DFT results

CaO2 (Pna21) | G0W0 from r2SCAN | theoretical spin-orbit-corrected G0W0 minimum direct gap 7.04 eV | theoretical Eg,dir − Eg (G0W0+SOC) 0.00 eV
IrIn3 (P42/mnm) | r²SCAN | mass density 9.91 g cm⁻³ | decomposition energy ΔEd (compound minus competing phases) -36 meV/atom | atomization energy per atom 3.85 eV atom⁻¹ | N(EF) 0.19 per eV per atom